Formula; System; Theory; Remark; Result
O vacancy near the amorphous HfO2/amorphous SiO2 interface; 0.3 Å from interface 1 on the amorphous HfO2 side; r²SCAN; "one site in one model; the glass itself may hold the carrier; the same calculation in HSE06 missed its lab check"; "0/-1 trap level above the valence band edge of amorphous HfO2 4.07 eV; -1/-2 trap level above the valence band edge of amorphous HfO2 4.19 eV"
H interstitial near the amorphous HfO2/amorphous Al2O3 interface; 1.9 Å from interface 1 in a-Al2O3, bonded to 1 O for q = +1 and to 2 Al for q = -1; r²SCAN; "one site in one model; one charge is only metastable; the H stays a proton, with its electrons on the stack's own atoms; the same calculation in HSE06 missed its lab check"; +1/0 trap level above the valence band edge of amorphous HfO2 4.69 eV